Calculated properties

We ran ωB97M-V//r²SCAN+rVV10 on the reaction C2H6ClSi* + H2 → C2H7ClSi + H* at a full inhibitor layer of dichlorodimethylsilane (bound by SiMe2Cl2 + H* → SiC2H6Cl* + HCl; 2.8 per nm²) on amorphous SiO2 with 4.1 OH per nm² (1.45 nm² cell) (remark: r2SCAN+rVV10 missed its lab check on layers' densities and losses; one patch of a glass that a learned potential made; the slab has a lower form) and found that its activation barrier relative to the adsorbed state is 2.69 eV, its apparent barrier (transition state vs. separated reactants) is 2.60 eV, its energy of the adsorbed products relative to the separated reactants is 0.94 eV, its reaction energy between isolated reactants and isolated products is 1.42 eV and its energy required to desorb the gaseous product is 0.48 eV.
We ran ωB97M-V//r²SCAN+rVV10 on the reaction O-H* + SiH3(nBu) → O-SiH2(nBu)* + H2 (SiH3(nBu) = butylsilane) on amorphous HfO2 with 6.7 OH per 100 Å² of surface (surface cell area 1.19 nm²) (remark: r2SCAN+rVV10 missed its lab check on barriers; a lower path may exist; one patch of a glass that a learned potential made) and found that its activation barrier relative to the adsorbed state is 1.51 eV and its apparent barrier (transition state vs. separated reactants) is 0.57 eV.